Simulation summary

1. substitutional Ga on the Ta site in amorphous Ni50Ta50, site-averaged: PBEsol on r2SCAN geometries (remark: not checked against measurements; a learned potential made the glass; only 2 sites gave a value) E_sub with μ_Ga and μ_Ta set to the bulk elements -0.65 eV
2. gas-phase proton-transfer reaction Ti(NH2)2Br2 + NH3 → Ti(NH2)3Br + HBr: CCSD(T)//ωB97X-D3(BJ) (remark: the same calculation in ωB97M-V missed its lab check on activation energies; the saddle lies below the separated products; its basis overbinds saddles with such heavy atoms, so the barrier is probably too low) activation enthalpy at 298 K relative to the separated reactants on the singlet surface 53.4 kJ mol⁻¹
3. tetragonal SrTiO3, Hg on the Ti site (Hg_Ti), net magnetization 1 μB (q = -1), 0 μB (q = -2): DD-r2SCAN + one-dimensional multiphonon theory with HSE06 coupling (remark: one charge is never the lowest (negative U); the carrier changes its orbital on the way; depends on the cell's size; may include a distortion of the host itself; such values missed their lab check badly, and real capture can be far faster) direct MPE electron capture cross section at room temperature (initial charge -1) 1.5e-20 cm²
4. Cl/GaAs(110) with 4.4 Cl atoms nm⁻² adsorbed on the originally clean surface, reaction 1/2 Cl2(g) → Cl(surface), A = 1.35 nm² per surface cell: RPBE//r2SCAN+rVV10 (remark: r2SCAN+rVV10 missed its lab check on metals; a rebuilt layer, which a real surface needn't reach) average ΔE of reaction over the coverage range from 3.0 per nm² to the present coverage -1.29 eV
5. non-centrosymmetric orthorhombic Pca21 HfO2 with S on 1.56% of the anion positions, polarization flipped uniformly in a stress-free Hf32O63S cell, Pbcm route with oxygen moving to the other side of the cation planes: HSE06 on r2SCAN+rVV10 geometries (remark: not checked against measurements) activation barrier for ferroelectric switching 176.2 meV per formula unit
6. non-crystalline In-Ga oxide of metal composition In:Ga = 2:1, O atom (of a hydroxyl; neighbours In at 2.22 Å (which has 5 O), Ga at 2.22 Å (6 O), In at 2.43 Å (6 O); H at 0.971 Å; 0.97 Å from the defect) at interstitial H (charge +1; as a hydroxyl; nearest metals In at 2.6 Å, Ga at 2.6 Å, In at 2.7 Å, In at 2.8 Å and In at 3.5 Å), 1 eV broadening applied, energy calibrant: measured ZnO peak: LAK with a full core hole on r2SCAN geometries (remark: not checked against measurements; a learned potential made the glass) absorption cross-section at the only O K-edge peak 1.52 Mb
7. hydroxylated α-Al2O3(0001), with 15.3 bridging OH per nm², band of the Al-O stretch of OH bonded to two Al (mixed with the bend of OH bonded to two Al; one mode per cell) at the reacting site after the step O-H* + SiPh(OMe)3 → O-SiPh(OMe)2* + MeOH, 1.4 nm² cell: rev-vdW-DF2 (remark: not checked against measurements; the product may have lower forms; less sure, as it couples to atoms that were held) IR band intensity per simulation cell (electric field along the surface normal) 6.1 km/mol
8. organosilica glass (SiCOH) with Si:CH3 = 3:1 (model composition Si30C10O55H30), reaction Si-CH3 + CH3OH → Si-OCH3 + CH4 of one molecule with one Si-CH3 bond, pre-reaction complex at one 1.84 Å Si–C bond chosen for a low-energy transition state, attacked Si bonded to 3 O and 1 C, leaving C bonded to 3 H and 1 Si at 110°, 111° and 112° to that bond: r2SCAN+rVV10 (remark: the glass is a bond-switching model) QTAIM charge of the attacked Si center 3.15 e, Bader charge q(C) of the leaving atom -0.82 e, QTAIM charge of the molecule's O atom -1.19 e, Bader charge of the transferred hydrogen 0.63 e
9. gaseous InMe2I, name: iododimethylindium: binary-encounter-Bethe (BEB) theory on G0W0 levels//ωB97X-D3(BJ) (remark: this method missed its lab check) maximum total electron-impact ionization cross section 16.7 Å²
10. clean (111) surface of rhodium, O atom (in C3NiO3; bonded to C; O-C 1.17 Å; one of 2 alike) of the adsorbed product of the step Ni(CO)4 → Ni(CO)3* + CO*, surface concentration Γ = 1.01 nm⁻²: PBEsol ΔSCF on r2SCAN+rVV10 geometries (remark: its lab check passed, but had no case like this; the product may have lower forms) O 1s core-level binding energy relative to E_F (calibrated against one experimental peak) 531.28 eV
11. gaseous Sb(NH2)2, name: diamidoantimony: binary-encounter-Bethe (BEB) theory on G0W0 levels//ωB97X-D3(BJ) (remark: not checked against measurements) total electron impact ionisation cross-section at 8 eV 0.207 Å², total electron impact ionisation cross-section at 10 eV 0.718 Å², total electron impact ionisation cross-section at 12 eV 1.55 Å², total electron impact ionisation cross-section at 15 eV 3.06 Å², total electron impact ionisation cross-section at 20 eV 5.40 Å², total electron impact ionisation cross-section at 30 eV 8.46 Å²
12. non-crystalline Ga-Zn oxide of metal composition Ga:Zn = 1:5, Zn atom (bonded to 4 O; to 5 O without the defect; 2.40 Å from the defect) at an O vacancy (charge 0; the missing O was bonded to 5 Zn; nearest metals Zn at 1.9 Å, Zn at 2.0 Å, Zn at 2.1 Å, Zn at 2.4 Å and Zn at 2.6 Å): LAK on r2SCAN geometries (remark: such values missed their lab check; a learned potential made the glass) C_Q(⁶⁷Zn) -17.4 MHz
13. germanium (space group Fd-3m) with a substitutional beryllium concentration of 1.4×10²¹ atoms/cm³ (3.12 at.%), periodic charge-neutral doping, pristine r2SCAN lattice constants, SOC not included, using the L-valley conduction band edge: HSE06 on r2SCAN geometries (remark: this method missed its lab check) ΔE_BM (pristine host, rigid-band model, equal hole density) 1.288 eV, rigid-band optical mass of the undoped host at the same hole density 0.357 m0, unscreened plasma energy of the undoped host in the rigid-band approximation at the same hole concentration 3.25 eV
14. HfZrO4 (Pc), La on Hf's site next to La on Zr's site, polar orthorhombic phase, Hf and Zr in alternate (001) planes, charge 0: DFT-r2SCAN Bader charge of one O atom 3.1 Å from the defect center -1.32 e, Bader charge of one O atom 3.2 Å from the defect center -1.31 e, Bader charge of one O atom 3.3 Å from the defect center -1.35 e, Bader charge of one O atom 3.7 Å from the defect center -0.72 e, Bader charge of one O atom 3.8 Å from the defect center -1.30 e, Bader charge of one O atom 3.9 Å from the defect center -1.30 e
15. the reaction 3 Al(CH3CH(CH2)CH3)3(g) + 1/2 [Cu(Me-amd)]2(g) → CuAl2(s) + Al(CH3CH(CH2)CH3)2(Me-amd)(g) + 7 CH3C(CH2)CH3(g) + 7/2 H2(g), Me-amd: N,N'-dimethylacetamidinate: RPBE//rev-vdW-DF2 (remark: this method missed its lab check, putting depositions too far uphill) reaction energy without zero-point or thermal corrections 1.13 eV, free energy change of the reaction at 200 °C, 1 bar of each gas -5.48 eV, free energy change of the reaction at 300 °C, 1 bar of each gas -6.65 eV, free energy change of the reaction at 400 °C, 1 bar of each gas -7.83 eV
16. the reaction CO* → C* + O* on Si-terminated Mo3Si(110) precovered with 3.0 CO per nm², 1.35 nm² cell: harmonic transition-state theory on r2SCAN+rVV10//rev-vdW-DF2 (remark: the same calculation in rev-vdW-DF2 missed its lab check on clean surfaces' barriers; any barrier to entering the layer is left out) decadic logarithm of the reactive sticking coefficient at 300 °C in the absence of blocking by the layer -5.9
17. H3O⁺-assisted Si–C bond cleavage by HF in the low-k organosilicate cluster model Si(OH)F2-CH3 in aqueous solution, 3 additional explicit water molecules, 1 M preassociated etchant, associative pathway: PBE0-D3(BJ)/SMD//B3LYP-D4 (remark: this method missed its lab check; the change with temperature is unreliable) lg(k/s⁻¹) per bond from Eyring theory at 80 °C and c(preassociated etchant) = 1 mol/L -10.8
18. α-quartz GeO2 (P3121), F on O's site next to Hf on Ge's site, charge +1, atom: O with 1 Ge at 1.74 Å and 1 Hf at 1.89 Å, 1.9 Å from the defect: DFT-r2SCAN ground-state Bader charge of O -1.24 e, defect-induced change in the Bader charge on oxygen 0.02 e
19. decomposition of ScBr3* to ScBr2* + Br* over Al/Sc-terminated Al3Sc(111) in the presence of coadsorbed C2H5 (5.2 nm⁻²), lateral cell area: 1.16 nm²: harmonic transition-state theory on rev-vdW-DF2 (remark: this method missed its lab check on clean surfaces' barriers; the layer rearranges into a higher form than its reference, and a lower one may exist; getting through the layer probably has a higher barrier; may be too fast, as any rise to the separated fragments isn't counted) base-10 logarithm of the forward reaction rate constant in s⁻¹ at 200 °C 2.8, base-10 logarithm of the forward reaction rate constant in s⁻¹ at 300 °C 4.4, base-10 logarithm of the forward reaction rate constant in s⁻¹ at 400 °C 5.6, decadic logarithm of the reactive sticking coefficient at 300 °C in the absence of blocking by the layer -1.7
20. hydroxylated monoclinic ZrO2(-111) with 4.5 bridging OH per nm², ordered monolayer of the silanetriol C8H20O3Si (O-H* + R-Si(OH)3 → O-Si(OH)2R* + H2O, R = octyl), molecules packed at 4.51 per nm², 2 to a cell: optB88-vdW on rev-vdW-DF2 geometries (remark: this kind of calculation missed its lab check; such changes were mostly too negative; the silanes aren't cross-linked; includes a rearrangement of the surface) WF shift vs. uncoated substrate (flat-band vacuum-level step) 0.01 eV
21. bare Ir(111), ordered monolayer of the amine C12H27N (R-NH2 → RNH2*, R = dodecyl), 4.49 molecules per nm², 2 per cell: optB88-vdW on rev-vdW-DF2 geometries (remark: not checked against measurements; noisy by about 0.05 eV) substrate work function before coating 5.77 eV
22. Mo (Im-3m), substitutional Ti-Cl pair (both on Mo sites), supercell of 108 sites, relaxed pair distance 2.40 Å, unrelaxed 2.73 Å, 1 shared host neighbour: PBEsol on rescaled r2SCAN geometries (remark: the same calculation in r2SCAN missed its lab check on indium's pairs in Cu and Ag) binding energy of the complex (positive if association is favoured) 0.093 eV
23. a shorted capacitor of polar (Pca21) ZrO2 (001) between RuAl(110) electrodes, 8 cation planes thick, CsCl-type RuAl strained to fit the film, abrupt single-domain model, polarization counted from cubic fluorite: RPBE on r2SCAN+rVV10 geometries (remark: the same calculation in r2SCAN+rVV10 missed its lab check; includes any change in the interface's bonding) change in electron Schottky barrier height on polarization reversal (P away from minus toward the electrode) -0.40 eV
24. fluorine-passivated anatase TiO2(101), 5.2 terminal + 5.2 bridging F per nm², C atom (bonded to 3 H and C; one of 2 alike) of intact adsorbed iPrOH, surface concentration Γ = 0.86 nm⁻²: r2SCAN ΔSCF on r2SCAN+rVV10 geometries (remark: not checked against measurements) C 1s CLS referenced to C bonded to 3 H and C in the free iPrOH molecule, mean of 2 such atoms 0.39 eV, initial-state part of the C 1s shift (relative to C bonded to 3 H and C in gaseous iPrOH, a mean over 2 such atoms) 1.52 eV, final-state (screening) part of the C 1s shift (relative to C bonded to 3 H and C in gaseous iPrOH, a mean over 2 such atoms) -1.13 eV
25. gas-phase ligand exchange Pt(CH3)3Cp + AlCl3 → Pt(CH3)3Cl + AlCpCl2: transition-state theory with Eckart tunneling on ωB97M-V//ωB97X-D3(BJ) (remark: not checked against measurements; in ωB97M-V at 300 °C it's limited by the products' separation, so only an upper bound; overstated, as the saddle lies below the reactants) high-pressure-limit log₁₀(reaction efficiency per collision) at 100 °C -12.4, high-pressure-limit log₁₀(reaction efficiency per collision) at 200 °C -9.5, high-pressure-limit log₁₀(reaction efficiency per collision) at 300 °C -7.6, high-pressure-limit log₁₀(reaction efficiency per collision) at 400 °C -6.4
26. amorphous In-Ga-Zn-O (In:Ga:Zn = 2:1:2), O atom (neighbours Ga at 1.89 Å (which has 5 O), Zn at 1.90 Å (4 O), Zn at 1.91 Å (5 O); 3.95 Å from the defect) at an O vacancy (charge 0; the missing O was bonded to 1 In and 3 Zn; nearest metals Zn at 1.5 Å, In at 1.9 Å, Zn at 2.3 Å, Zn at 2.5 Å and Zn at 3.7 Å): DFT-r2SCAN (remark: not checked against measurements; a learned potential made the glass; with the core hole its sign may differ) O 1s binding energy shift in the initial-state approximation, relative to the O mean in the pristine film -0.49 eV, O 1s binding energy shift without final-state effects, relative to the same atom in the absence of the defect -0.50 eV
27. Os (P63/mmc), in shear on (0001) along [2-1-10], other stresses relaxed: DFT-r2SCAN minimum acoustic wave modulus ρv_min² (7% shear strain) 206.6 GPa
28. wurtzite BeO (P63mc), B on Be's site next to F on O's site, in its lowest form at each charge: DD-r2SCAN (remark: not checked against measurements) lowest eigenvalue of the elastic dipole tensor in charge state -1, with the Fermi level at the VBM (positive for lattice expansion) 4.1 eV, middle eigenvalue of the elastic dipole tensor, charge state -1, E_F at the valence band maximum (positive for lattice expansion) 18.6 eV, largest elastic dipole eigenvalue at charge -1, Fermi energy at the valence-band maximum (positive if the lattice expands) 24.2 eV
29. cubic CdS (F-43m), K at an interstitial site (K_i), at Δμ(K) = 0 eV vs. the element: r2SCAN with HSE06 band edges (remark: a lower state may be missing; not checked against measurements) E_form at the VBM (q = +1) -1.25 eV, defect formation enthalpy with the Fermi energy at midgap -0.20 eV
30. amorphous In-Ga-Zn oxide (In:Ga:Zn = 1:3:2), O atom (bonded to 2 Ga and 2 Zn; 3.51 Å from the defect) at interstitial H (charge -1; as H on metal; nearest metals Ga at 1.6 Å, Zn at 2.3 Å, Zn at 2.4 Å, Ga at 2.7 Å and Zn at 3.1 Å): DFT-r2SCAN (remark: such values missed their lab check; a learned potential made the glass; usually not the lowest form at this charge) electric quadrupole coupling constant C_Q of the O-17 nucleus 3.45 MHz, EFG tensor asymmetry 0.29
31. wurtzite GaN (P63mc), Si on Ga's site next to interstitial N, charge +1, Cs symmetry, atom: the defect's Si, with 4 N as neighbours: DFT-r2SCAN largest eigenvalue of the on-site force-constant matrix (all other atoms held fixed) 38.6 eV/Å², on-site force constant along the intermediate principal axis (all other atoms fixed) 32.9 eV/Å², lowest eigenvalue of the single-atom Hessian (all other atoms frozen) 25.7 eV/Å²
32. α-cristobalite SiO2(101) with 4.9 single silanols per nm², band of the Ge-O stretch of O bonded to Ge and Hf (mixed with the Hf-O stretch of O bonded to Ge and Hf; one mode per cell) at the reacting site after the step Ge-O-H* + HfCl4 → Ge-O-HfCl3* + HCl (earlier: GeCl4 binds at O-H and loses Cl as HCl, then H2O replaces the grafted group's Cl with OH, releasing HCl (three times)), 1.6 nm² cell: rev-vdW-DF2 (remark: not checked against measurements; the product may have lower forms) IR band intensity per simulation cell (electric field along the surface normal) 67 km/mol